First-principles data

When P63mc BeO(11-20) on Fm-3m Mg2Sn(110) is calculated with r2SCAN+rVV10 with HSE06 band edges, the valence band step from the substrate to the film is -5.81 eV and the conduction band step from the substrate to the film is 3.74 eV. We ran r2SCAN+rVV10 with HSE06 band edges on Fm-3m MgO(100) on P4/nmm BaZrN2(001) and found that its valence band step from the substrate to the film is -1.77 eV and its conduction band step from the substrate to the film is 2.94 eV.